bare Mo(110) versus aminated monoclinic HfO2(001), with 3.8 bridging NH2 and 3.8 bridging OH per nm², initial uptake of MoF6 with no inhibitor, precursor at 10 Pa / transition-state theory on r2SCAN+rVV10 (no better than guessing on published processes) (remark: this method missed its lab check on sticking probabilities; first steps on ideal surfaces, not a film's selectivity; the limits are for a further step that takes 1 s or no time; the slab has a lower form; this approach missed its lab check on selectivity; uptake on Mo(110) may be too high) / lower limit of log10 of the uptake rate on Mo(110) over that on nitrided HfO2 (550 °C) 0.0 / upper limit of log10 of the uptake rate on Mo(110) over that on nitrided HfO2 (550 °C) 1.1